Simulation summary

orthorhombic Fe₆NiRh₄Ga intermetallic (space group Pmmm) was studied in DFT (r2SCAN), where its magnetic moment equals 1.87 μB/atom.

Y2MgCo5Ni4 (space group R3m) was studied in DFT-PBEsol, where its B_0 equals 149 GPa.

Within r2SCAN+rVV10, triclinic B₂O₂S (space group P-1) is found to have a calculated band gap of 4.01 eV.

trigonal YMg₃AsP₂ (space group P3m1) was studied in r2SCAN+rVV10, where its magnetic moment equals 0.00 μB/atom.

The (100) surface of AgSbTe (space group Pnma) was studied in r2SCAN+rVV10, where its electron work function equals 4.51 eV.

Within DFT (r2SCAN), RuSi2O6 (space group P21/c) is found to have a calculated band gap of 0.00 eV.

Within DFT (r2SCAN), hexagonal iron aluminum silicide FeAl₂Si (space group P6₃/mmc) (ISPIN = 1) is found to have a crystallographic density D_x of 4.36 g/cm^3, an E_coh per atom of 4.37 eV per atom and a density of states at the Fermi level of 0.314 per eV per atom.

Within DFT (r2SCAN), Ir2Zn3Sn5 (space group C2/c) is found to have a crystallographic density D_x of 9.30 g/cm^3, an E_hull (compound itself excluded from the hull) of -7 meV per atom, an E_coh per atom of 3.71 eV per atom and a density of states at the Fermi level of 0.27 per eV per atom.

Within DFT (r2SCAN), triclinic chromium silver germanide CrAgGe₂ (space group P1) is found to have a calculated band gap of 0.00 eV.

tetragonal ordered AlSb₀.₅As₀.₅ (space group I-42d) was studied in diffusion Monte Carlo on cohesion (with LDA's fixed nodes), where its DMC cohesive energy equals 3.59 eV per atom.

Within r2SCAN+rVV10, nitronium nitrate (N₂O₅) is found to have a magnetic moment of 0.00 μB/atom.

monoclinic lithium silver fluoride Li₂AgF₆ (space group P2₁/c) was studied in hybrid DFT (HSE06), where its calculated band gap equals 2.21 eV.